Calculated properties

α-cristobalite SiO2(101) with 4.9 single silanols per nm², N atom (in C10H29N4Ta; bonded to C and Ta) of reacted Ta(NtBu)(NMe2)3 (turned into C10H29N4Ta (with H2 from the slab, on O)), coverage 0.61 per nm² by r2SCAN ΔSCF on r2SCAN+rVV10 geometries (remark: not checked against measurements; other products may be lower) -> core-level N 1s binding-energy shift (relative to N bonded to C and Ta in gaseous Ta(NtBu)(NMe2)3) 1.13 eV, initial-state part of the N 1s shift (relative to N bonded to C and Ta in gaseous Ta(NtBu)(NMe2)3) 1.60 eV, final-state (screening) part of the N 1s shift (relative to N bonded to C and Ta in gaseous Ta(NtBu)(NMe2)3) -0.47 eV
bare Ir(111), N atom (in C2H6N; bonded to 2 C, and to 2 Ir of the surface) of the adsorbed product of the step SiMe3* → SiMe2* + Me* (earlier: SiMe3(NMe2) dissociates at its bond to NMe2), coverage 0.98 per nm² by RPBE ΔSCF on r2SCAN+rVV10 geometries (remark: not checked against measurements; the product may have lower forms) -> N 1s core-level shift vs. N bound to 2 C and Si in gas-phase DMATMS after adding the work function of the adsorbate-free surface 0.41 eV
Mo(110), with half a layer of O in threefold hollows (2×1), N atom (bonded to 2 H and N, and to Mo of the surface; one of 2 alike) of intact adsorbed N2H4, coverage 0.89 per nm² by r2SCAN ΔSCF on r2SCAN+rVV10 geometries (remark: not checked against measurements) -> N 1s core-electron binding energy shift (ΔCEBE) from N attached to 2 H and another N in an isolated N₂H₄ molecule, with the adsorbate-free slab's work function added 0.36 eV, N 1s core-level shift in the initial-state approximation (referenced to N bonded to 2 H and N in gas-phase N₂H₄, with the pre-adsorption work function added) 3.70 eV, final-state part of ΔBE(N 1s) vs. N bonded to 2 H and N in N₂H₄(g) (work function Φ of the adsorbate-free surface added) -3.34 eV
BN in F-43m, Ti on B's site, charge +1, atom: N with 3 B at 1.55 Å and 1 Ti at 1.81 Å, 1.8 Å from the defect by r2SCAN ΔSCF (remark: such values missed their lab check) -> N 1s core-electron binding energy shift (ΔCEBE) relative to the pristine lattice 0.23 eV, initial-state N 1s binding-energy shift with respect to the pristine crystal 0.53 eV, final-state contribution to the N 1s core-level shift relative to the perfect crystal -0.30 eV